DFT results

[r2SCAN] Ge15Si (Fmm2), Al atom occupying a Ge lattice site (Al_Ge) (site 4 of 5), substitution level 1/30: substitution energy = 0.26 eV
[LDA] Cu2CdGeS3Te (Cm), As substituting for S (site 1 of 2), 1 in 12 (remark: doubtful: it includes the strain energy of another functional's geometry): substitution energy = 1.59 eV
[PBEsol] rocksalt TiC (Fm-3m), Ca atom occupying a Ti lattice site (Ca_Ti), substitution level 1/16: substitution energy = 5.63 eV
[r2SCAN+D3(BJ)] SnSrO3 (C222_1), N atom occupying an O lattice site (N_O) (site 1 of 4), substitution level 1/24: substitution energy = 5.27 eV
[r2SCAN+D3(BJ)] Sn2S3Te, Bi atom occupying a Sn lattice site (Bi_Sn) (next to 4 S and 2 Te) in a sheet, substitution level 1/12: substitution energy = 1.16 eV
[r2SCAN] Al4Cu3Ag2Ti (Cm), Cd atom occupying an Ag lattice site (Cd_Ag) (13-fold site), substitution level 1/6: substitution energy = 0.37 eV
[PET-OMAD-S (machine-learned potential)] Hf2AuN (P63/mmc), In substituting for Au, 1 in 8: substitution energy = 0.35 eV
[PBEsol] PtV2Si2 (P4/mbm), Mo atom occupying a vanadium lattice site (Mo_V), substitution level 1/12: substitution energy = 0.56 eV
[mBEEF] Ir5Sn7 (I4mm), Bi substituting for Sn (site 1 of 3), 1 in 21 (remark: doubtful: it includes the strain energy of another functional's geometry): substitution energy = 0.69 eV
[BEEF-vdW] Sn2Pd3S2 (I2_13), N atom occupying a S lattice site (N_S), substitution level 1/8: substitution energy = 2.45 eV
[r2SCAN] ZnIrYLa (F-43m), Lu atom occupying a La lattice site (Lu_La), substitution level 1/8: substitution energy = -0.55 eV
[r2SCAN] Ir2Nb5Ta (P-4m2), Zr atom occupying a Nb lattice site (Zr_Nb) (site 2 of 2), substitution level 1/20: substitution energy = -0.01 eV
[HSE06] Al2Ga4PAs5 (R3), Sb atom occupying a P lattice site (Sb_P), substitution level 1/4 (remark: doubtful: it includes the strain energy of another functional's geometry): substitution energy = 0.72 eV
[HSE06] V2Mg3O8 (Cmce), S atom occupying an O lattice site (S_O) (site 1 of 3), substitution level 1/16: substitution energy = 4.10 eV
[MS0] Ruddlesden-Popper Sr2TiO4 (I4/mmm), Cu substituting for Ti, 1 in 5 (remark: doubtful: it includes the strain energy of another functional's geometry): substitution energy = 9.62 eV
[rev-vdW-DF2] HfNbTe4 (P-3m1), Al substituting for Nb, 1 in 4 (remark: doubtful: it includes the strain energy of another functional's geometry): substitution energy = 0.58 eV
[BLYP] AlTa5Si2 (Fmmm), In atom occupying an Al lattice site (In_Al), substitution level 1/4 (remark: doubtful: it includes the strain energy of another functional's geometry): substitution energy = 1.69 eV
[PBEsol] beta-TiAl2O5, Cu atom occupying an Al lattice site (Cu_Al), substitution level 1/12 (remark: doubtful: the cell isn't fully relaxed): substitution energy = 7.38 eV
[r2SCAN] Cs2CaCl2I2 (I4/mmm), Te substituting for I, 1 in 10: substitution energy = 2.70 eV
[HSE06] Cu2K2GeS4 (P2/c), Ca atom occupying a K lattice site (Ca_K) (site 2 of 2), substitution level 1/8 (remark: doubtful: it includes the strain energy of another functional's geometry): substitution energy = 0.46 eV
[optB88-vdW] L12 Pd3Sn (Pm-3m), Ru substituting for Sn, 1 in 8 (remark: doubtful: it includes the strain energy of another functional's geometry): substitution energy = 3.22 eV
[HSE06] Cd3MgSe2Te2 (P3m1), As atom occupying a Se lattice site (As_Se) (site 1 of 4), substitution level 1/12: substitution energy = 2.31 eV
[r2SCAN] GaPt2Mg (P4/mmm), Ni atom occupying a Pt lattice site (Ni_Pt), substitution level 1/16: substitution energy = 1.04 eV
[PBEsol] ZrHfAsP (P6_3mc), Se atom occupying a P lattice site (Se_P), substitution level 1/8: substitution energy = 0.81 eV
[r2SCAN] V (Im-3m), Zr substituting for V, 1 in 32: substitution energy = 1.03 eV
[HSE06] Sc5O2 (P-1), Mo atom occupying a Sc lattice site (Mo_Sc) (site 3 of 3), substitution level 1/20: substitution energy = 1.46 eV
[r2SCAN+rVV10] Co3Pt2Pd2Ni (P-4m2), In substituting for Pd, 1 in 8: substitution energy = -0.09 eV
[vdW-DF3-opt2] NbSi (P2_13), vanadium atom occupying a Nb lattice site, substitution level 1/16 (remark: doubtful: it includes the strain energy of another functional's geometry): substitution energy = 0.28 eV
[HSE06] Zn3Hg3SeTe5 (Pm), Cd atom occupying a Hg lattice site (Cd_Hg) (site 2 of 3), substitution level 1/6: substitution energy = -0.63 eV
[r2SCAN+SOC] SnCuPd2 (P4/mmm), Bi atom occupying a Sn lattice site (Bi_Sn), substitution level 1/8 (remark: doubtful: it includes the strain energy of another functional's geometry): substitution energy = 1.44 eV
[LDA] CoTiGe (Pnma), Ga atom occupying a Ge lattice site (Ga_Ge), substitution level 1/8 (remark: doubtful: it includes the strain energy of another functional's geometry): substitution energy = 0.65 eV
[r2SCAN+SOC] Zr2Hf3CN4 (I4/mmm), Ta atom occupying a Zr lattice site (Ta_Zr), substitution level 1/10 (remark: doubtful: it includes the strain energy of another functional's geometry): substitution energy = 1.68 eV